At the HSE06 level, SnCa4Te5 (space group I4/mmm) (at a pressure of 1.5 GPa) shows a theoretical band gap of 0.92 eV.
According to HSE06, Ti2RuO6 (space group P312) (-1.5% (0001) biaxial strain) has a theoretical band gap of 0.00 eV.